DFT results

Crystal	Symmetry	Case	Functional	Remark	Top optical phonon [cm⁻¹]
Mg2SSe	I41/amd	at 2 GPa	GGA-PBEsol	without LO-TO splitting	302
Ba2BeN2	I4/mmm	-0.75% uniaxial strain along [100]	PBEsol+D3(BJ)	without LO-TO splitting	1213
Mg$_2$ZnGa$_5$	Cmmm	-	PET-MAD-S 1.6 (machine-learned potential)	without LO-TO splitting	241
HfNb$_2$	P$\bar{6}$m2	-	MACE-MPA-0 (machine-learned potential)	without LO-TO splitting	141
BaHfS$_3$	Cmmm	-	GGA-PBEsol	without LO-TO splitting	392
Sn$_5$GeSi$_4$C$_2$	Cm	-	GGA-PBEsol	without LO-TO splitting	782
La2Ni3Ge	P-6m2	+0.5% biaxial strain in the (0001) plane	r2SCAN meta-GGA	without LO-TO splitting	233
Ti$_2$PtAl$_3$	P3m1	-	GGA-PBEsol	without LO-TO splitting	356
Na2LiRhCl6	R3	-	HSE06 hybrid DFT	without LO-TO splitting	329
Cu3AsS4	I-42m	+1% uniaxial strain along [100]	MACE-MPA-0 (machine-learned potential)	without LO-TO splitting	287
Cs$_4$RbCuO$_2$Se	P4/mmm	-	GGA-PBEsol	without LO-TO splitting	617
LiTlGeF$_6$	P312	-	GGA-PBEsol	without LO-TO splitting	579
MgZr$_3$N	Pmmm	-	HISS	without LO-TO splitting	597
MoAs$_2$	C2/m	-	GGA-PBEsol	without LO-TO splitting	308
PF$_5$	P6$_3$/mmc	P = 0.5 GPa	r²SCAN+D3(BJ)	without LO-TO splitting	1004
BaRaCaWO$_6$	F$\bar{4}$3m	-	GGA-PBEsol	without LO-TO splitting	822